With HSE, we obtain for electrons as charge carriers in orthorhombic dysprosium aluminate a thermoelectric power at 900 K and a carrier density of 1e+18 cm⁻³ of -730 μV/K, a thermoelectric power at 900 K and a carrier density of 1e+19 cm⁻³ of -532 μV/K, a thermoelectric power at 900 K and a carrier density of 1e+20 cm⁻³ of -335 μV/K and a thermoelectric power at 900 K and a carrier density of 1e+21 cm⁻³ of -152 μV/K.
With r²SCAN + spin-orbit coupling, we obtain for electrons as charge carriers in calcium peroxide (CaO2) [Pna2_1] a thermoelectric power at 900 K and a carrier density of 1e+18 cm⁻³ of -866 μV/K, a thermoelectric power at 900 K and a carrier density of 1e+19 cm⁻³ of -668 μV/K, a thermoelectric power at 900 K and a carrier density of 1e+20 cm⁻³ of -469 μV/K and a thermoelectric power at 900 K and a carrier density of 1e+21 cm⁻³ of -271 μV/K.
With HSE06 + spin-orbit coupling, we obtain for electrons as charge carriers in RbCuC2 [P4_2/mmc] a thermoelectric power at 900 K and a carrier density of 1e+18 cm⁻³ of -630 μV/K, a thermoelectric power at 900 K and a carrier density of 1e+19 cm⁻³ of -435 μV/K, a thermoelectric power at 900 K and a carrier density of 1e+20 cm⁻³ of -258 μV/K and a thermoelectric power at 900 K and a carrier density of 1e+21 cm⁻³ of -112 μV/K.
Calculations on electrons as charge carriers in calcium magnesium tungstate (Ca2MgWO6) [P2_1/c] with HSE06 + spin-orbit coupling yield a thermoelectric power at 900 K and a carrier density of 1e+18 cm⁻³ of -792 μV/K, a thermoelectric power at 900 K and a carrier density of 1e+19 cm⁻³ of -594 μV/K, a thermoelectric power at 900 K and a carrier density of 1e+20 cm⁻³ of -397 μV/K and a thermoelectric power at 900 K and a carrier density of 1e+21 cm⁻³ of -210 μV/K.
Calculations on electrons as charge carriers in C5H12CuIN2S [P-1] with r²SCAN + spin-orbit coupling yield a thermoelectric power at 900 K and a carrier density of 1e+18 cm⁻³ of -757 μV/K, a thermoelectric power at 900 K and a carrier density of 1e+19 cm⁻³ of -559 μV/K, a thermoelectric power at 900 K and a carrier density of 1e+20 cm⁻³ of -361 μV/K and a thermoelectric power at 900 K and a carrier density of 1e+21 cm⁻³ of -168 μV/K.
Calculations on holes in delta-tungsten carbide with r²SCAN + spin-orbit coupling (remark: The undoped crystal's own electrons and holes change the coefficient by 10 μV/K or more up to 10²¹ per cm³ at 300 K, up to 10²¹ at 600 K and up to 10²¹ at 900 K, and the second set's often at heavier doping and lower temperature too. Those values hang on the overlap, and on giving electrons and holes the same relaxation time. r2SCAN can close a real gap. HSE06 gives these bands no gap) yield a thermoelectric power at 900 K and a carrier density of 1e+18 cm⁻³ of 30 μV/K, a thermoelectric power at 900 K and a carrier density of 1e+19 cm⁻³ of 30 μV/K, a thermoelectric power at 900 K and a carrier density of 1e+20 cm⁻³ of 30 μV/K and a thermoelectric power at 900 K and a carrier density of 1e+21 cm⁻³ of 35 μV/K.
With r²SCAN + spin-orbit coupling, we obtain for holes in C10H8CdCl2N2 [Pban] a thermoelectric power at 900 K and a carrier density of 1e+18 cm⁻³ of 775 μV/K, a thermoelectric power at 900 K and a carrier density of 1e+19 cm⁻³ of 576 μV/K, a thermoelectric power at 900 K and a carrier density of 1e+20 cm⁻³ of 378 μV/K and a thermoelectric power at 900 K and a carrier density of 1e+21 cm⁻³ of 181 μV/K.
With r²SCAN + spin-orbit coupling, we obtain for holes in Sr2TiSnO6 [C2/m] a thermoelectric power at 900 K and a carrier density of 1e+18 cm⁻³ of 835 μV/K, a thermoelectric power at 900 K and a carrier density of 1e+19 cm⁻³ of 637 μV/K, a thermoelectric power at 900 K and a carrier density of 1e+20 cm⁻³ of 439 μV/K and a thermoelectric power at 900 K and a carrier density of 1e+21 cm⁻³ of 244 μV/K.
Calculations on electrons as charge carriers in LaAsP4 [P2_1/m] with r²SCAN + spin-orbit coupling (remark: The undoped crystal's own electrons and holes change the coefficient by 10 μV/K or more up to 10¹⁸ per cm³ at 300 K, up to 10¹⁹ at 600 K and up to 10²⁰ at 900 K, and the second set's often at heavier doping and lower temperature too. Those values hang on the gap, and on giving electrons and holes the same relaxation time. r2SCAN usually makes a gap too narrow. HSE06 gives these bands a gap of 0.63 eV) yield a thermoelectric power at 900 K and a carrier density of 1e+18 cm⁻³ of -94 μV/K, a thermoelectric power at 900 K and a carrier density of 1e+19 cm⁻³ of -129 μV/K, a thermoelectric power at 900 K and a carrier density of 1e+20 cm⁻³ of -170 μV/K and a thermoelectric power at 900 K and a carrier density of 1e+21 cm⁻³ of -63 μV/K.
With HSE06 + spin-orbit coupling, we obtain for holes in CaNbF7 [P2_1/m] a thermoelectric power at 900 K and a carrier density of 1e+18 cm⁻³ of 828 μV/K, a thermoelectric power at 900 K and a carrier density of 1e+19 cm⁻³ of 629 μV/K, a thermoelectric power at 900 K and a carrier density of 1e+20 cm⁻³ of 431 μV/K and a thermoelectric power at 900 K and a carrier density of 1e+21 cm⁻³ of 236 μV/K.
With HSE06 + spin-orbit coupling, we obtain for holes in BaZnO2 [P3121] a thermoelectric power at 900 K and a carrier density of 1e+18 cm⁻³ of 860 μV/K, a thermoelectric power at 900 K and a carrier density of 1e+19 cm⁻³ of 662 μV/K, a thermoelectric power at 900 K and a carrier density of 1e+20 cm⁻³ of 464 μV/K and a thermoelectric power at 900 K and a carrier density of 1e+21 cm⁻³ of 268 μV/K.
With r²SCAN + spin-orbit coupling, we obtain for holes in SrTiSiO5 [C2/c] a thermoelectric power at 900 K and a carrier density of 1e+18 cm⁻³ of 846 μV/K, a thermoelectric power at 900 K and a carrier density of 1e+19 cm⁻³ of 648 μV/K, a thermoelectric power at 900 K and a carrier density of 1e+20 cm⁻³ of 450 μV/K and a thermoelectric power at 900 K and a carrier density of 1e+21 cm⁻³ of 254 μV/K.
Calculations on electrons as charge carriers in Na2OsO4 [P-62m] with HSE06 + spin-orbit coupling (remark: The electrons are so heavy that they may hop rather than move in bands, which the calculation assumes) yield a thermoelectric power at 900 K and a carrier density of 1e+18 cm⁻³ of -855 μV/K, a thermoelectric power at 900 K and a carrier density of 1e+19 cm⁻³ of -676 μV/K, a thermoelectric power at 900 K and a carrier density of 1e+20 cm⁻³ of -478 μV/K and a thermoelectric power at 900 K and a carrier density of 1e+21 cm⁻³ of -279 μV/K.
Calculations on holes in CsAlH4 [Pnma] with r²SCAN + spin-orbit coupling (remark: The holes are so heavy that they may hop rather than move in bands, which the calculation assumes) yield a thermoelectric power at 900 K and a carrier density of 1e+18 cm⁻³ of 859 μV/K, a thermoelectric power at 900 K and a carrier density of 1e+19 cm⁻³ of 661 μV/K, a thermoelectric power at 900 K and a carrier density of 1e+20 cm⁻³ of 462 μV/K and a thermoelectric power at 900 K and a carrier density of 1e+21 cm⁻³ of 263 μV/K.
Calculations on holes in ZnAu2(CN)8·8H2O [P-1] with HSE06 + spin-orbit coupling (remark: The holes are so heavy that they may hop rather than move in bands, which the calculation assumes) yield a thermoelectric power at 900 K and a carrier density of 1e+18 cm⁻³ of 721 μV/K, a thermoelectric power at 900 K and a carrier density of 1e+19 cm⁻³ of 523 μV/K, a thermoelectric power at 900 K and a carrier density of 1e+20 cm⁻³ of 323 μV/K and a thermoelectric power at 900 K and a carrier density of 1e+21 cm⁻³ of 106 μV/K.
With r²SCAN + spin-orbit coupling, we obtain for electrons as charge carriers in zinc telluride (ZnTe) [P6_3mc] a thermoelectric power at 900 K and a carrier density of 1e+18 cm⁻³ of -433 μV/K, a thermoelectric power at 900 K and a carrier density of 1e+19 cm⁻³ of -261 μV/K and a thermoelectric power at 900 K and a carrier density of 1e+20 cm⁻³ of -182 μV/K.